DFT results

- YC in C2/m, (40-1)-oriented surface: r²SCAN+rVV10 surface energy 1.51 J/m2
- ordered Cd0.5Zn0.5Sb1.5As0.5 in P21/c: HSE06 hybrid DFT calculated band gap 0.91 eV
- corundum-type Ti2O3: r²SCANh net moment 0.00 μB/atom
- PaTa2B3O12 in C2/c: r2SCAN meta-GGA density 7.92 g/cm³, energy above competing phases 44 meV/atom, cohesive energy 7.18 eV/atom
- ScZrCN in P4/mmm: r2SCAN meta-GGA volume 12.3 Å³/atom
- LaZnSi in P-6m2: r2SCAN meta-GGA logarithmic mean energy of the phonons that couple in r2SCAN 12.4 meV, London penetration depth without defects in r2SCAN 73 nm, coherence length without defects in r2SCAN 155 nm, spread of the superconducting gap over the Fermi surface in r2SCAN 35 %, product of λ and the phonons' mean square energy in r2SCAN 152 meV²
- V-phase Sc2AlSi2, (100)-oriented surface: DFT (PBEsol) work function 4.25 eV
- ordered Sn0.5Ge0.5Te in R3m: HSE06 hybrid DFT calculated least direct gap 1.07 eV
- BaCo2Ge2 in I4/mmm: r2SCAN meta-GGA volume 20.2 Å³/atom
- LiZnAlSb2 in P-4m2: HSE06 hybrid DFT volume 24.4 Å³/atom
- InI3 in P-3: r2SCAN meta-GGA volume 40.4 Å³/atom
- AlTe in P63/mmc, temperature: 600, bands: hse06, carriers: holes, doping: 19: perturbation theory (r²SCAN) electronic permittivity, as AMSET was given it 7.1
- SrO2 in I4/mmm, (001)-oriented surface: r2SCAN meta-GGA ionization energy 5.07 eV
- Hf3Be4C5 in R-3m: r2SCAN meta-GGA volume 9.9 Å³/atom
- Th4Ru7As6 in Im-3m: DFT (PBEsol) volume 17.6 Å³/atom
- SnGeSeS in Pmc21, temperature: 900, bands: hse06, carriers: holes, doping: 19: strained cells' stresses (r²SCAN+rVV10) longitudinal modulus, as AMSET was given it 62 GPa